PBE+D3(BJ) run on monoclinic Hf₂ZrS₆ [C2/m, No. 12], (001)-plane biaxial strain: +3% finished: largest S–ligand distance in the first coordination shell = 2.583 Å, out-of-plane strain normal to (001) = -1.272 %
r²SCAN run on Mg3ZnCd2S3Se3 [Cm], +1.5% uniaxial strain along [010] finished: largest S–ligand distance in the first coordination shell = 2.589 Å, average strain perpendicular to the loading direction = -0.523 %
PBE+D3(BJ) run on monoclinic Hf₂SSe₂Te [Cm, No. 8], uniaxial [001] strain of +2.4% finished: largest S–ligand distance in the first coordination shell = 2.571 Å, average strain perpendicular to the loading direction = -0.451 %
PBE run on orthorhombic manganese monosulfide [Cmc2₁, No. 36] finished: largest S–ligand distance in the first coordination shell = 2.383 Å
PBE+D3(BJ) run on orthorhombic W₃ReS₈ [Pmm2, No. 25], uniaxial [001] strain of +1.2% finished: largest S–ligand distance in the first coordination shell = 2.449 Å, average strain perpendicular to the loading direction = -0.201 %
r²SCAN run on monoclinic Cd₄SeSTe₂ [Pm, No. 6], (001)-plane biaxial strain: -1.2% finished: largest S–ligand distance in the first coordination shell = 2.615 Å, out-of-plane strain normal to (001) = 1.309 %
rev-vdW-DF2 run on monoclinic Mo₄SSeTe₆ [Pm, No. 6], uniaxial [010] strain of +1.5% finished: largest S–ligand distance in the first coordination shell = 2.451 Å, average strain perpendicular to the loading direction = -0.331 %
PBE run on monoclinic AgCuS₂ [P2₁/c, No. 14] finished: largest S–ligand distance in the first coordination shell = 2.535 Å
PBE+D3(BJ) run on monoclinic W₂SSe₃ [P2/m, No. 10], (001)-plane biaxial strain: -1% finished: largest S–ligand distance in the first coordination shell = 2.406 Å, out-of-plane strain normal to (001) = 0.388 %
rev-vdW-DF2 run on monoclinic Ge₄SSe₂Te [Pm, No. 6], (001)-plane biaxial strain: -1% finished: largest S–ligand distance in the first coordination shell = 2.515 Å, out-of-plane strain normal to (001) = 0.484 %
PBE+D3(BJ) run on orthorhombic NbMo₂ReS₈ [Imm2, No. 44], (010)-plane biaxial strain: -0.75% finished: largest S–ligand distance in the first coordination shell = 2.441 Å, out-of-plane strain normal to (010) = 0.262 %
PBE+D3(BJ) run on orthorhombic TaIrS₄ [Pmn2₁, No. 31], (001)-plane biaxial strain: -0.8% finished: largest S–ligand distance in the first coordination shell = 2.571 Å, out-of-plane strain normal to (001) = 0.588 %
rev-vdW-DF2 run on Sn2SSe [Pmn21], -1.5% biaxial strain in the (010) plane finished: largest S–ligand distance in the first coordination shell = 2.703 Å, out-of-plane strain normal to (010) = 0.775 %
PBE+D3(BJ) run on HfS3 [P21/m], +1.5% biaxial strain in the (001) plane finished: largest S–ligand distance in the first coordination shell = 2.710 Å, out-of-plane strain normal to (001) = -0.846 %